| crystal | symmetry | case | functional | remark | result |
|---|---|---|---|---|---|
| WMo3Te8 (tungsten molybdenum telluride) | #6 | - | rev-vdW-DF2 | - | D(E) averaged from about 0.4 eV below to about 0.4 eV above EF 0.348 states/eV per atom |
| gallium(III) antimonide | #63 | - | DFT-PBEsol | - | D(E) averaged from about 0.4 eV below to about 0.4 eV above EF 0.404 states/eV per atom |
| HfTi2Nb3N6 (hafnium titanium niobium nitride) | #12 | -2% [001] uniaxial strain | DFT-r2SCAN | - | D(E) averaged from about 0.4 eV below to about 0.4 eV above EF 0.404 states/eV per atom |
| TiRuO4 (titanium ruthenium oxide) | #113 | - | DFT-PBEsol | - | D(E) averaged from about 0.4 eV below to about 0.4 eV above EF 0.492 states/eV per atom |
| W2TiVO8 (tungsten titanium vanadium oxide) | #71 | - | DFT-PBE | not the ground state | D(E) averaged from about 0.4 eV below to about 0.4 eV above EF 0.386 states/eV per atom; spin polarization near the Fermi level 22.42 %; modulus of rigidity (Hill average) 115.5 GPa; Young's modulus E in the Hill approximation 294.9 GPa; largest on-site spin moment 1.332 μ_B; VRH Poisson's ratio 0.277 |
| Mg10GeBi | #5 | 3 GPa | PBE+D3(BJ) | - | D(E) averaged from about 0.4 eV below to about 0.4 eV above EF 0.430 states/eV per atom |
| germanium | - | - | PBEsol+SOC | doubtful | D(E) averaged from about 0.4 eV below to about 0.4 eV above EF 0.045 states/eV per atom |
| ScTiN2 (scandium titanium nitride) | #123 | P4/mmm ordered phase, 67% dissimilar pairs | DFT-PBE | - | D(E) averaged from about 0.4 eV below to about 0.4 eV above EF 0.292 states/eV per atom; E − E(P4/mmm order, 22% unlike pairs) 5.678 meV per atom |
| NbSi3C2Ge2 | P3m1 | - | DFT (LDA) | - | D(E) averaged from about 0.4 eV below to about 0.4 eV above EF 0.394 states/eV per atom |
| CuZnO2 | P3m1 | - | DFT-PBEsol | - | D(E) averaged from about 0.4 eV below to about 0.4 eV above EF 0.647 states/eV per atom; modulus of rigidity (Hill average) 26.59 GPa; Young's modulus E in the Hill approximation 75.27 GPa; elastic constant C11 188.4 GPa; elastic constant C12 133.2 GPa; elastic constant C13 119.0 GPa |
| intermetallic Mn2FePt9 | #123 | - | WC | - | D(E) averaged from about 0.4 eV below to about 0.4 eV above EF 0.788 states/eV per atom; spin polarization near the Fermi level 4.35 %; largest on-site spin moment 3.805 μ_B |
| WTiO4 (tungsten titanium oxide) | #30 | -0.8% [100] uniaxial strain | DFT-PBE | - | D(E) averaged from about 0.4 eV below to about 0.4 eV above EF 0.640 states/eV per atom; total energy per atom referenced to zero strain 0.437 meV per atom; applied uniaxial stress (σ > 0 for tension) -1.905 GPa |